First-principles data

We ran HSE06 on ordered AgGa$_{0.5}$Al$_{0.5}$O$_{2}$ in Pnnm and found that its computed smallest direct gap is 2.509 eV.

When Ag1 Ca2 Zn3 in R-3m is calculated with PBEsol, the resistivity times mean free path, ρλ (along c) is 15.12 10⁻¹⁶ Ω m².

We ran r2SCAN on Au2 Mg1 Sn1 in P4/mmm and found that its formation energy is -0.27 eV per atom.

When Cd2 Hg1 S1 Se2 in P1 is calculated with MACE-MPA-0 (machine-learned potential), the transverse speed of sound in a polycrystal is 1.500 km/s and the elastic Debye temperature is 163.4 K.

When HfTe$_{2}$ (hafnium ditelluride) in P6$_{3}$mc (keeping the TiTe$_{2}$ lattice) is calculated with HSE06, the computed band gap is 0.00 eV.

We ran r²SCANh on Al2 Ga1 N1 P2 in P3m1 (+0.5% (0001) biaxial strain) and found that its computed band gap is 1.04 eV.

When unstrained BeSe (zincblende, F-43m) is measured, the smallest direct gap is 5.5 eV (direct gap at zone centre). When zinc-blende beryllium selenide in F-43m (-2.4% (111) biaxial strain) is calculated with PBEsol, the computed smallest direct gap is 4.190 eV.

When BaAl2O4 in P6322 (-1.5% uniaxial strain along [0001]) is calculated with MACE-MPA-0 (machine-learned potential), the energy relative to the unstrained cell is 1.980 meV/atom and the uniaxial stress, positive in tension is -2.748 GPa.